First-principles data

At the HSE06 on r²SCAN geometries level, a Ga atom (bonded to 4 O; 3.00 Å from the defect) at interstitial H (charge +1; as a hydroxyl; nearest metals Ga at 2.3 Å, Ga at 2.7 Å, In at 2.7 Å, Ga at 2.8 Å and Ga at 2.9 Å) in amorphous indium-gallium oxide (1:2 In:Ga) (remark: such values missed their lab check; a learned potential made the glass; includes a lasting rearrangement of the glass) shows a quadrupole coupling C_Q of ⁷¹Ga of 8.0 MHz.
According to r²SCAN with semicore states, a Ga atom (bonded to 4 O at 1.83 to 1.91 Å) (the lower in coupling of 2 such) in amorphous InGaZnO_x (In/Ga/Zn molar ratio 1/3/6) (defect-free, melt-quenched sample 5) (remark: such values missed their lab check; a learned potential made the glass) has a quadrupole coupling C_Q of ⁷¹Ga of 11.9 MHz.
At the LAK on r²SCAN geometries level, a Ga atom (bonded to 4 O at 1.82 to 1.90 Å) in amorphous InGaZnO_x (In/Ga/Zn molar ratio 1/1/2) (defect-free, melt-quenched sample 7) (remark: such values missed their lab check; a learned potential made the glass; the sign means little, as η is near 1) shows a quadrupole coupling C_Q of ⁷¹Ga of 10.6 MHz.
According to r²SCAN with semicore states, a Ga atom (bonded to 5 O at 1.85 to 2.10 Å) (the higher in coupling of 2 such) in amorphous form of Ga2O3 (defect-free, melt-quenched sample 7) (remark: such values missed their lab check; a learned potential made the glass) has a quadrupole coupling C_Q of ⁷¹Ga of -6.3 MHz.
According to LAK on r²SCAN geometries, a Ga atom (bonded to 4 O at 1.82 to 1.86 Å) (the 3rd highest in coupling of 3 such) in amorphous phase of InGaZnO4 (3 K/ps quench) (defect-free, melt-quenched sample 6) (remark: such values missed their lab check; a learned potential made the glass) has a quadrupole coupling C_Q of ⁷¹Ga of -8.2 MHz.
According to HSE06 on r²SCAN geometries, a Ga atom (bonded to 4 O; 3.84 Å from the defect) at an O vacancy with one H 3.6 Å away (charge -1; as H on metal; the missing O was bonded to 2 In and 2 Zn; the metals nearest to the vacant site are In at 1.8 Å, In at 2.1 Å, Zn at 2.3 Å, Zn at 2.4 Å and In at 3.5 Å) in amorphous In-Ga-Zn oxide (In:Ga:Zn = 1:1:4) (remark: such values missed their lab check; a learned potential made the glass; it may ionize in a larger cell; metals trap two of the electrons, and in HSE06 such forms are almost never as stable as charge +1) has a quadrupole coupling C_Q of ⁷¹Ga of 18.9 MHz.
At the r²SCAN with semicore states level, a Ga atom (bonded to 5 O at 1.85 to 2.17 Å) in amorphous indium-gallium oxide (3:1 In:Ga) (defect-free, melt-quenched sample 8) (remark: such values missed their lab check; a learned potential made the glass; the sign means little, as η is near 1) shows a quadrupole coupling C_Q of ⁷¹Ga of 15.2 MHz.
According to r2SCAN, a Ga atom (bonded to 6 O; 3.72 Å from the defect) at an O vacancy holding one H (charge +1; as H on metal; the missing O was bonded to 4 In; nearest metals In at 2.2 Å, In at 2.2 Å, In at 2.4 Å, In at 2.6 Å and In at 3.6 Å) in amorphous In-Ga oxide (In:Ga = 2:1) (remark: such values missed their lab check; a learned potential made the glass) has a quadrupole coupling C_Q of ⁷¹Ga of -12.1 MHz and a field-gradient asymmetry η of 0.74.
At the HSE06 on r²SCAN geometries level, a Ga atom (bonded to 5 O; to 4 O without the defect; 4.00 Å from the defect) at interstitial H (charge -1; as H on metal; nearest metals Zn at 1.7 Å, Zn at 1.7 Å, Ga at 2.6 Å, Ga at 3.1 Å and In at 3.3 Å) in amorphous InGaZnO_x (In/Ga/Zn molar ratio 1/4/1) (remark: such values missed their lab check; a learned potential made the glass; usually not the lowest form at this charge) shows a quadrupole coupling C_Q of ⁷¹Ga of -13.1 MHz.
At the r²SCAN with semicore states level, a Ga atom (bonded to 4 O at 1.81 to 1.85 Å) in amorphous In-Ga-Zn oxide (In:Ga:Zn = 2:3:1) (defect-free, quenched sample 7) (remark: such values missed their lab check; a learned potential made the glass) shows a quadrupole coupling C_Q of ⁷¹Ga of 18.7 MHz.
According to HSE06 on r²SCAN geometries, a Ga atom (bonded to 4 O; 3.98 Å from the defect) at an O vacancy holding one H (charge -1; as H on metal; the missing O was bonded to 1 In and 2 Ga; nearest metals Ga at 1.8 Å, In at 2.1 Å, Ga at 2.1 Å, Ga at 3.4 Å and Ga at 3.6 Å) in amorphous indium-gallium oxide (1:5 In:Ga) (remark: such values missed their lab check; a learned potential made the glass; metals trap two of the electrons, and in HSE06 such forms are almost never as stable as charge +1; the sign means little, as η is near 1) has a quadrupole coupling C_Q of ⁷¹Ga of 18.5 MHz.
According to LAK on r²SCAN geometries, a Ga atom (bonded to 4 O; 3.56 Å from the defect) at an O vacancy (charge +2; the missing O was bonded to 1 In and 2 Ga; nearest metals In at 2.3 Å, Ga at 2.3 Å, Ga at 2.4 Å, In at 2.9 Å and In at 3.4 Å) in amorphous InGaZnO_x (In/Ga/Zn molar ratio 3/2/1) (remark: such values missed their lab check; a learned potential made the glass; includes a lasting rearrangement of the glass) has a quadrupole coupling C_Q of ⁷¹Ga of -17.6 MHz.